| Crystal | Case | Theory | Remark | Result |
|---|---|---|---|---|
| a free-standing (010) film of 6 cation layers cut from polar orthorhombic (Pmn21) HfO2 | indexed on a 3.4 × 5.1 × 3.8 Å cell, with 1 H2O taken up on each face per 26 Å² cell | one-shot HSE06 on r2SCAN+rVV10 orbitals and geometries | not checked against measurements; sensitive to the arrangement of H; the k-mesh can miss a band edge | ionization energy averaged over both surfaces 7.54 eV; electron affinity averaged over both surfaces 1.50 eV; theoretical electronic band gap (counting any surface states) 6.03 eV |
| layered hexagonal Al0.67Sc0.33N (layers constrained to be planar) co-doped with 4.17% Hf on the cation sublattice and 4.17% C on the anion sublattice | stress-free, one quasi-random Al30Sc16Hf2C2N46 cell | r2SCAN+rVV10 | - | cell volume normalised by the number of cation sites 22.30 Å^3; lattice parameter ratio c/a 1.256 |
| layered perovskite Sr5Ti4O13 (Ruddlesden-Popper type) with Ba occupying 2 of the Sr sites in every 2 formula units | lowest arrangement found, stress-free, space group Cc, the ideal Ruddlesden-Popper cell's axes a ≤ b | PBEsol | not checked against measurements; functionals disagree on whether it's polar; includes local shifts around the defects | average a-axis polar displacement of titanium atoms 0.035 Å; b component of the average Ti polar displacement 0.035 Å; average polar displacement of Ti along c 0.005 Å |
| TiSi2O6 in non-crystalline form | one Ar atom, at one cell's bottleneck, in a ring of 1 Ti, 7 Si and 8 O atoms, centred 1.75 Å from the nearest atom of the undisturbed glass, closest contact Ar to O 2.66 Å | rev-vdW-DF2 on r2SCAN+rVV10 geometries | not checked against measurements; a learned potential made the glass | activation energy of permeability (peak of the lowest-barrier path across the glass, gas-phase reference) 1.41 eV; energy barrier for diffusion along the easiest path through the glass (highest point minus lowest-energy site) 1.69 eV |
| CH2C(O)CHC(CH)O* on Ir(100) | - | rev-vdW-DF2 | - | net atoms-in-molecules (AIM) charge of the adsorbate -0.95 e; ΔWF on adsorption, 1.19 nm² per adsorbate -0.66 eV; highest unscaled harmonic adsorbate frequency ω_max 3084 cm⁻¹ |
| atomic I on NbSi2(10-12), Si termination, precovered by 15.6 Si per nm² | 1.53 nm² cell | rev-vdW-DF2 | this method missed its lab check on clean surfaces; the surface itself rearranges; the layer rearranges into a lower form than its reference; an adsorbed state may be short-lived; the layer has a lower arrangement that the search missed; the layer is metastable | adsorbate binding energy (negative = attractive) -2.74 eV; shift in adsorption energy vs. the clean surface (positive if weaker) 0.07 eV |
| bare NiAl(110) surface | Cl atom (bonded to Nb, and to Al of the surface; one of 4 alike) of intact adsorbed NbCl5, coverage 1.08 per nm² | PBEsol ΔSCF on r2SCAN+rVV10 geometries | its lab check passed, but had no case like this | EB(Cl 2p3/2) (EF = 0, calibrated to one experimental line) 198.62 eV |
| polar Pca2₁ phase of ZrO2 with 6.25 cat.% Sc and Cl on 3.12% of anion sites | stress-free, one quasi-random Zr30Sc2O62Cl2 cell | HSE06 | not checked against measurements | mean high-frequency relative permittivity 4.70 |
| otherwise H-covered GaN(0001) | reaction NH3(g) + C2H5* → NH2* + C2H6(g) (exchange with a surface group; the molecule's H atom bonds to the surface group's C atom, and the rest of the molecule stays on the surface) at a surface Ga atom, H on three top atoms in four, a neighbouring Ga bears H, 1.05 nm² cell | transition-state theory on RPBE//r2SCAN+rVV10 | not checked against measurements; the barrier may be largely the molecule's release from another site | log rate (base 10, s⁻¹ per free site) with the gas at 1 Torr as the initial state, at 700 °C 0.9; log rate (base 10, s⁻¹ per free site) with the gas at 1 Torr as the initial state, at 900 °C 1.2; log rate (base 10, s⁻¹ per free site) with the gas at 1 Torr as the initial state, at 1100 °C 1.5; log10[k(700 °C)/s⁻¹], starting from the adsorbed state 6.0; log10[k(900 °C)/s⁻¹], starting from the adsorbed state 7.2; log10[k(1100 °C)/s⁻¹], starting from the adsorbed state 8.0 |
| reaction MoCl5(gas) + 13/3 SiH3Cl(gas) ⟶ MoSi2(solid) + 7/3 SiCl4(gas) + 13/2 H2(gas) | - | r2SCAN+rVV10//rev-vdW-DF2 | this method missed its lab check, putting depositions too far uphill | electronic energy change of the reaction, ΔE -5.40 eV; reaction free energy ΔG(T = 200 °C, pi = 1 bar for each gas) -6.81 eV; reaction free energy ΔG(T = 300 °C, pi = 1 bar for each gas) -7.06 eV; reaction free energy ΔG(T = 400 °C, pi = 1 bar for each gas) -7.31 eV |
| reactant complex of the gas-phase abstraction Zr(N(CH3)2)4 + CH3 → Zr(CH3NCH2)(N(CH3)2)3 + CH4 | doublet | ωB97X-D3(BJ) | - | entropy change from the isolated reactants at 298 K and 1 bar -107.0 J/(mol K); sum of Hirshfeld atomic charges Σq over the fragment from reactant 1 -0.02 e; Nα − Nβ on the first reactant fragment 0.05 |
| silicon-rich amorphous SiN:H containing 13 at.% hydrogen (modeled as Si52N56H16) | one He atom, at one cell's bottleneck, in a ring of 5 Si and 5 N atoms, centred 1.08 Å from the nearest atom of the undisturbed glass, closest contact He to H 1.72 Å, at the transition state | r2SCAN+rVV10 | the glass is a bond-switching model | Bader topological charge of He -0.06 e; maximum displacement magnitude among the glass matrix atoms 0.66 Å; distortion energy of the glass matrix 0.52 eV |